Within r2SCAN, Al substituting for Cu at the asymmetric 37° grain boundary (-4 -3 5)/(-1 0 1) in θ-CuAl2 (antisites at 6.94 at./nm² in the lowest-energy distribution found) (remark: not checked against measurements; a lower structure may exist) is found to have a segregation energy averaged over the antisite atoms (from a substitutional site in bulk CuAl2, negative = favourable) of -0.29 eV.